We ran TM on a boron dopant on a carbon site (BC) in PbCO2Cl [C2/m, No. 12] (1-in-8 replacement) and found that its calculated energy of the lowest unoccupied state relative to the highest occupied state is 1.038 eV.
We ran DFT (LDA) on InGa3Sb4 [P3m1, No. 156] and found that its calculated energy of the lowest unoccupied state relative to the highest occupied state is 0.000 eV.
When a rhenium dopant on a silicon site (ReSi) (site 1 of 2) in alpha-silicon nitride (1-in-12 replacement) is calculated with r2SCAN+D3(BJ)-ATM, the calculated energy of the lowest unoccupied state relative to the highest occupied state is 0.685 eV.
We ran optB88-vdW on Ti substituting for Pb in rock-salt PbSe [Fm-3m] (1 in 16) (remark: doubtful: the run may have ended in a false, metastable or unconverged electronic or spin state) and found that its calculated energy of the lowest unoccupied state relative to the highest occupied state is 0.000 eV.
We ran DFT (r2SCAN) on neutral arsenic on the antimony site (AsSb) (next to 4 In) in In5Al2As4Sb3 [Cm, No. 8] (calculated in a cell of 28 atoms) and found that its calculated energy of the lowest unoccupied state relative to the highest occupied state is 0.118 eV.
We ran hybrid DFT (HSE06) on a neutral As vacancy (site 3 of 3) in InGa6P4As3 [Cm] (42-atom cell) and found that its calculated energy of the lowest unoccupied state relative to the highest occupied state is 0.000 eV.
We ran optB88-vdW on the neutral zinc self-interstitial (Zn_i) in MgZn2SeTe2 [P3m1, No. 156] (calculated in a cell of 24 atoms) and found that its calculated energy of the lowest unoccupied state relative to the highest occupied state is 0.152 eV.
When an arsenic dopant on a selenium site (AsSe) (site 3 of 3) in Si2SSe3 [Cm, No. 8] (1-in-18 replacement) is calculated with r2SCAN+D3(BJ), the calculated energy of the lowest unoccupied state relative to the highest occupied state is 0.987 eV.
When a silicon dopant on a gallium site (SiGa) (site 3 of 5) in InGa5As4Sb2 [Pmm2, No. 25] (1-in-10 replacement) is calculated with DFT (r2SCAN), the calculated energy of the lowest unoccupied state relative to the highest occupied state is 0.000 eV.
When a titanium dopant on an aluminum site (TiAl) (next to 1 N) in Al6C3N2 [R-3m, No. 166] (1-in-24 replacement) is calculated with r2SCAN+D3(BJ)-ATM (remark: doubtful: the moment doesn't fit the electron count, so bands are partly filled on this k-mesh), the calculated energy of the lowest unoccupied state relative to the highest occupied state is 0.000 eV.
When a neutral cesium monovacancy (VCs) in Cs2CuMnCl6 [I4/mmm, No. 139] (calculated in a cell of 30 atoms) is calculated with DFT (PBEsol), the calculated energy of the lowest unoccupied state relative to the highest occupied state is 0.000 eV.
When an antimony dopant on a sulfur site (SbS) in 1T-platinum disulfide [P-3m1, No. 164] (2.78% Sb substitution) is calculated with optB88-vdW, the calculated energy of the lowest unoccupied state relative to the highest occupied state is 0.000 eV.
We ran DFT (LDA) on a magnesium dopant on a bismuth site (MgBi) (next to 6 Te) in Bi2Sb4Se3Te6 [P3m1, No. 156] (1-in-6 replacement) and found that its calculated energy of the lowest unoccupied state relative to the highest occupied state is 0.000 eV.
We ran optPBE-vdW on Y3AlC [Pm-3m, No. 221] and found that its calculated energy of the lowest unoccupied state relative to the highest occupied state is 0.000 eV.
We ran DD-r2SCANH on a calcium dopant on a copper site (CaCu) (site 1 of 5) in Cu2WO4 [P-1, No. 2] (1-in-8 replacement) and found that its calculated energy of the lowest unoccupied state relative to the highest occupied state is 1.155 eV and its total spin magnetic moment of the cell is 1 μ_B.
We ran hybrid DFT (HSE06) on a neutral Ge-on-Se antisite (3-fold site) in Ge7SSe2Te4 [Cm] (42-atom cell) (remark: doubtful) and found that its calculated energy of the lowest unoccupied state relative to the highest occupied state is 0.273 eV.
When a silicon dopant on an arsenic site (SiAs) (site 3 of 3) in In8As7Sb [R3, No. 146] (1-in-14 replacement) is calculated with TASK, the calculated energy of the lowest unoccupied state relative to the highest occupied state is 0.000 eV.
We ran mBEEF on Hf substituting for Sb (6-fold site) in Sb4Te3 [R-3m] (1 in 16) and found that its calculated energy of the lowest unoccupied state relative to the highest occupied state is 0.000 eV.
We ran hybrid DFT (HSE06) on a germanium dopant on a magnesium site (GeMg) in magnesium silicide (Mg2Si) [Fm-3m, No. 225] (1-in-16 replacement) and found that its calculated energy of the lowest unoccupied state relative to the highest occupied state is 0.000 eV.
When a selenium dopant on a sulfur site (SeS) in palladium sulfide (PdS) [P4_2/mmc, No. 131] (2.78% Se substitution) is calculated with DFT (r2SCAN), the calculated energy of the lowest unoccupied state relative to the highest occupied state is 0.000 eV.
We ran DFT (PBEsol) on Au substituting for V in VSe [Cmcm] (1 in 16) (remark: doubtful: the moment doesn't fit the electron count, so bands are partly filled on this k-mesh) and found that its calculated energy of the lowest unoccupied state relative to the highest occupied state is 0.000 eV.
We ran DFT (LDA) on Ge substituting for In in RbInAs [C2/m] (1 in 12) and found that its calculated energy of the lowest unoccupied state relative to the highest occupied state is 0.000 eV.
When Cd substituting for Ag in Ag2SnSeTe2 [Cm] (1 in 12) is calculated with vdW-DF3-opt1, the calculated energy of the lowest unoccupied state relative to the highest occupied state is 0.000 eV.
When a neutral O vacancy (2-fold site) in K2BaMo2O8 [R-3m] (26-atom cell) is calculated with hybrid DFT (HSE06), the calculated energy of the lowest unoccupied state relative to the highest occupied state is 2.920 eV.
We ran HISS on a neutral lanthanum monovacancy (VLa) in double perovskite LiLa2RuO6 (calculated in a cell of 40 atoms) (remark: not the ground state) and found that its calculated energy of the lowest unoccupied state relative to the highest occupied state is 1.662 eV, its total spin magnetic moment of the cell is 9 μ_B and its highest spin magnetic moment among all atomic sites is 1.866 μ_B.
When Ba2RuAlO6 [Fm-3m, No. 225] is calculated with SOGGA (remark: not the ground state; doubtful: the moment doesn't fit the electron count, so bands are partly filled on this k-mesh), the calculated energy of the lowest unoccupied state relative to the highest occupied state is 0.000 eV.
When a bromine dopant on a sulfur site (BrS) (3-fold site) in TlCuHfS3 [Cmcm, No. 63] (1-in-18 replacement) is calculated with HSEsol, the calculated energy of the lowest unoccupied state relative to the highest occupied state is 0.000 eV.
We ran DFT (PBEsol) on a neutral palladium monovacancy (VPd) in BaPdTe [P6_3/mmc, No. 194] (calculated in a cell of 24 atoms) and found that its calculated energy of the lowest unoccupied state relative to the highest occupied state is 0.152 eV and its calculated largest spacing between adjacent energy levels near the Fermi level is 0.231 eV.
We ran HSE12s on neutral titanium on the copper site (TiCu) in copper titanate (CuTiO3) [P-1, No. 2] (calculated in a cell of 30 atoms) and found that its calculated energy of the lowest unoccupied state relative to the highest occupied state is 1.373 eV, its total spin magnetic moment of the cell is 1 μ_B and its highest spin magnetic moment among all atomic sites is 0.829 μ_B.
When the neutral tantalum self-interstitial (Ta_i) in TaTe3 [P2_1/m, No. 11] (calculated in a cell of 32 atoms) is calculated with HSE06+D3(BJ), the calculated energy of the lowest unoccupied state relative to the highest occupied state is 0.000 eV.
When a zinc dopant on an aluminum site (ZnAl) (site 1 of 2) in ScInAl2N4 [Pmm2, No. 25] (1-in-8 replacement) is calculated with hybrid DFT (HSE06), the calculated energy of the lowest unoccupied state relative to the highest occupied state is 0.000 eV.
We ran hybrid DFT (HSE06) on a neutral C vacancy (site 1 of 3) in GeSi2C2Sn [P1] (24-atom cell) and found that its calculated energy of the lowest unoccupied state relative to the highest occupied state is 0.192 eV.